HSE06 ΔSCF on r2SCAN+rVV10 geometries gives a B atom (in BCl2; bonded to 2 Cl, and to O of the surface) of the adsorbed product of the step BCl3 → BCl2* + Cl* on clean α-Al2O3(0001) surface (areal coverage of 0.73 per square nanometer) (remark: its lab check passed, but had no case like this; the product may have lower forms; less sure, as electrons probably drifted into a level that the hole pulls down) a core-level B 1s binding energy (from the vacuum level of the adsorbate-free surface, calibrated to one measured line) of 199.71 eV.
PBEsol ΔSCF on r2SCAN+rVV10 geometries gives a B atom (in BCl2; bonded to 2 Cl, and to O of the surface) of reacted BCl3 (split into BCl2 (on O) and CH3Cl (with CH3 from the slab, with no bond to the surface)) on α-cristobalite SiO2(101) surface with 4.9 OCH3 groups per nm² (areal coverage of 0.61 per square nanometer) (remark: its lab check passed, but had no case like this; other products may be lower) a core-level B 1s binding energy (from the vacuum level of the adsorbate-free surface, calibrated to one measured line) of 198.06 eV.